Simulation summary

According to HSE, BaLuIO6 (P312) has a computed band-gap energy of 4.18 eV.

According to r²SCAN+rVV10 shifted to the HSE06 gap, CsNdS2 (P63/mmc) has a long-wavelength index of refraction of 2.18, an electronic contribution to the dielectric constant of 4.75, a refractive index n (λ = 589 nm) of 2.29, an optical anisotropy Δn in the long-wavelength limit of 0.071, a birefringence Δn at 589 nm of 0.089 and an Abbe number (ν_d) of 14.

According to r²SCAN, MgPdSn₂ (#11) has a hyperbolic bandwidth of 0.00 eV and an average interband ε₂ between 800 and 2500 nm of 47.

At the r²SCAN level, Ba₂Mg₃In (#166) shows an interband part of Im ε(ω) at a photon energy of 0.5 eV of 81, an interband part of Im ε(ω) at a photon energy of 0.75 eV of 66, an interband part of Im ε(ω) at a photon energy of 1 eV of 32, an interband part of Im ε(ω) at a photon energy of 1.25 eV of 18, an interband part of Im ε(ω) at a photon energy of 1.5 eV of 15 and an interband part of Im ε(ω) at a photon energy of 2 eV of 13.

At the r²SCAN+U+rVV10 level, Na2Mn2Br7 (C2/m) shows a cell volume per atom of 31.9 Å^3/atom.

At the r²SCAN level, Ba₃ScIn₄ (#123) shows an In–In nearest-neighbor distance of 3.10 Å, a Sc–In nearest-neighbor distance of 3.14 Å and a Ba–In nearest-neighbor distance of 3.67 Å.

According to r²SCAN+rVV10, Cs₂Er₂PuS₆ (#12) has a net magnetic moment excluding 4f moments of 0.00 μB per formula unit.

According to r²SCAN+rVV10, CuAsO₃ (#51) has a mass density of 5.05 g/cm3.